Calculated properties

Crystal & Symmetry & Case & Theory & Remark & Result \\
\hline
Ti4InCN2 & P-6m2 & on the lattice of Ti4AlCN2 & mBEEF & - & electronic DOS in a window of about ±0.2 eV centered on the Fermi energy 0.422 states/eV per atom \\
In2AlAs3 & I4/mmm, #139 & - & DFT (LDA) & - & electronic DOS in a window of about ±0.2 eV centered on the Fermi energy 0.516 states/eV per atom \\
PtAg2Sn4 & C2/m, #12 & - & DFT-r2SCAN & - & E_f -0.13 eV per atom \\
Co7Au & Fm-3m, #225 & - & SevenNet-0 (machine-learned potential) & without LO-TO splitting & highest Γ-point phonon frequency 226 cm^-1 \\
BaPd4O8 & R-3m & - & DFT-r2SCAN & doubtful & lattice constant c 18.74 Å \\
Ta6CrOsRu4 & Immm, #71 & at 1.5 GPa & r2SCAN+SOC & - & computed band gap 0.00 eV \\
BaNiBi2 & Cmcm & - & DFT-PBEsol & - & lattice parameter along the a axis 4.906 Å; b-axis lattice constant 18.32 Å; lattice constant c 4.969 Å; crystallographic density D_x 9.130 g/cm3; mean nearest-neighbour (NN) spacing 2.854 Å \\
Pb7SnSe8 & Fm-3m, #225 & -1% biaxial strain in the (001) plane & r2SCAN-L & - & average volume per atom 29.0 Å³ per atom \\
RbMgAuTe2 & I-4m2 & on the lattice of RbMgAgTe2 & DFT-PBEsol & - & mean nearest-neighbour (NN) spacing 3.030 Å; average distance from the Au site to its 8 nearest neighbors 3.004 Å \\
Lu2RhCuGe4 & Amm2, #38 & -2% uniaxial strain along [010] & MACE-MPA-0 (machine-learned potential) & - & average volume per atom 18.3 Å³ per atom \\
MgMo5Se8 & F-43m, #216 & - & DFT-r2SCAN & doubtful & direction-averaged hole mass m_h (harmonic mean) 1.298 m_0 \\
NbCu & P4/mmm & - & DFT-r2SCAN & - & R at 589 nm 53.33 %; index of refraction n for 589 nm light 2.823; optical constant k at λ = 589 nm 3.095; index of refraction n for 193 nm light 1.558; optical constant k at λ = 193 nm 2.098 \\